{"compound": "N vacancy near the Si3N4/Al0.25Ga0.75N interface, polar faces of Al0.25Ga0.75N", "system": "interface 2 between Al0.25Ga0.75N (N face, (000-1)) and amorphous Si3N4, 4.0 Å into the Si3N4, 3 Si nearest neighbours", "method": "r2SCAN", "remark": "one site in one model; the defect moves or rebonds away from this site; the same calculation in HSE06 missed its lab check", "(+1/-1) charge transition level above the VBM of Al0.25Ga0.75N [eV]": 2.73}
{"compound": "near-interface H interstitial at Al2O3 on Al0.25Ga0.75N(0001)", "system": "2.4 Å from interface 1 into the amorphous Al2O3 layer, Ga-polar Al0.25Ga0.75N(0001) in contact with a-Al2O3, +1 charge state bonded to 1 O, -1 charge state bonded to 3 Al", "method": "HSE06", "remark": "one site in one model; one charge is only metastable; its depth differs with its charge; this method missed its lab check", "(+1/0) charge transition level above the VBM of Al0.25Ga0.75N [eV]": 4.74, "(+1/0) charge transition level below the CBM of Al0.25Ga0.75N [eV]": -1.02, "(+1/0) charge transition level above the VBM of amorphous Al2O3 [eV]": 5.16, "trap level (+1/0) below E_C of a-Al2O3 [eV]": 0.28}